DFT results

crystal & symmetry & case & functional & result \\
\hline
Pd7CuAu & No. 8 & - & optPBE-vdW & mean atomic volume 15 Å³/atom \\
LaZrNi2Ge2 & P-3m1 & neutral Ge vacancy, 24-atom cell & r²SCAN & density of electronic states g(E) within roughly 0.4 eV on either side of the Fermi level 0.581 states/eV per atom \\
ordered In0.6Al0.2Ga0.2P & No. 6 & - & r²SCAN & m_e* 0.16 m_e \\
BaLaAu2Zn2 & P-3m1 & In substituting for Zn, 1 in 8 & r²SCAN & density of electronic states g(E) within roughly 0.4 eV on either side of the Fermi level 0.710 states/eV per atom \\